## monoclinic Cu2HgGeTe3S (space group Cm)
r²SCAN with spin–orbit coupling results
remark: The undoped crystal's own electrons and holes change the coefficient by 10 μV/K or more up to 10²⁰ per cm³ at 300 K, up to 10²⁰ at 600 K and up to 10²⁰ at 900 K, and the second set's often at heavier doping and lower temperature too. Those values, of which some even have their sign reversed, hang on the overlap, and on giving electrons and holes the same relaxation time. r2SCAN can close a real gap. HSE06 gives these bands a gap of 0.27 eV
intrinsic carrier concentration at 300 K: 1.9e+19 cm^-3
intrinsic carrier concentration at 600 K: 3.1e+19 cm^-3
intrinsic carrier concentration at 900 K: 5.3e+19 cm^-3

## Ba4SrAu2O8 (space group I4/mmm)
r²SCAN with spin–orbit coupling results
intrinsic carrier concentration at 900 K: 1.1e+16 cm^-3

## rhombohedral scandium selenide Sc2Se3 (space group R-3)
HSE06 with spin–orbit coupling results
intrinsic carrier concentration at 900 K: 5.5e+15 cm^-3

## chalcopyrite MgGeSb2
HSE06 with spin–orbit coupling results
intrinsic carrier concentration at 600 K: 4.6e+15 cm^-3
intrinsic carrier concentration at 900 K: 2.2e+17 cm^-3